Simulation summary

Calculations on HgMnF4 (P-43m) (on the lattice of InMnF4) with DFT-PBEsol yield a maximum site-projected spin moment of 4.224 μ_B. Calculations on NbZr2HfO8 (Pmm2) with DFT-PBE yield a formation energy of -3.2 eV per atom.